First-principles data

Within r2SCAN, the Y2ZrAs3 (100) surface [I4/mmm, #139] (8.0 Å thick film) is found to have a surface energy per unit area of 1.36 J m⁻².

Within HSE06, the Pd8GaGe2 (001) surface [Immm, #71] (17.4 Å thick film) (remark: doubtful: it includes the strain energy of another functional's geometry) is found to have a surface energy per unit area of 1.35 J m⁻².

the AgZn4 (110) surface [C2/m, #12] (10.5 Å thick film) was studied in HSEsol (remark: doubtful: it includes the strain energy of another functional's geometry), where its surface energy per unit area equals 0.94 J m⁻².

the Y8Zn2In (110) surface [C2/m, #12] (9.6 Å thick film) was studied in r2SCAN, where its surface energy per unit area equals 1.09 J m⁻².

The (100) surface of CoGe [Pnma] (10.7 Å film) was studied in BEEF-vdW (remark: doubtful: it includes the strain energy of another functional's geometry), where its surface energy per unit area equals 2.01 J m⁻².

Within MACE-MPA-0 (machine-learned potential), the Y2PdGa (110) surface [Fm-3m, #225] (9.9 Å thick film) is found to have a surface energy per unit area of 0.88 J m⁻².

Within PBEsol, the dipotassium ditelluride (11-20) surface [P63/mmc, #194] (5.6 Å thick film) is found to have a surface energy per unit area of 0.20 J m⁻².

Within PET-OMat-S (machine-learned potential), the Lu2ZrO5 (110) surface [Cmcm, #63] (7.6 Å thick film) is found to have a surface energy per unit area of 0.81 J m⁻².